First-principles data

Task: estimate the r²SCAN result for Rh on Hf's site in monoclinic HfO2 [P21/c] (net spin 1 μB at charge 0 and 0 μB at charge -1) (remark: such energies were too low in their lab check).
Answer: vertical emission energy if radiative (electron capture at charge 0) 2.45 eV and vertical photoionization energy (electron release from charge -1) 3.98 eV